Simulation summary

- Lu3Se2S2 (Cmmm), start: r²SCAN: G0W0 from r²SCAN (remark: a lower bound) inelastic mean free path of holes at 2 eV by G0W0 9.9 nm